Computed values

wurtzite GaN (P63mc), Ca on Ga's site next to Sn on Ga's site, charge 0, atom: N with 2 Ga at 1.91 Å, 1 Sn at 2.00 Å and 1 Ca at 2.26 Å, 2.0 Å from the defect by r2SCAN ΔSCF (remark: such values missed their lab check) => ΔBE(N 1s) vs. defect-free bulk -0.36 eV, initial-state term of ΔEB(N 1s) (defective minus perfect crystal) -0.40 eV, final-state term of the N 1s CLS (referenced to the defect-free bulk) 0.04 eV